PET-OMAD-S (machine-learned potential) gives BiNiO3 [R3c, rhombohedral] (-0.5% biaxial strain in the (0001) plane) an E(ε) − E(0) of 0.520 meV per atom and an average in-plane stress (tensile positive) of -1.479 GPa.
EAM (force field) gives PdNi9Al2 [P4/mmm] (-2% biaxial strain in the (001) plane) an E(ε) − E(0) of 4.537 meV per atom and an average in-plane stress (tensile positive) of -3.205 GPa.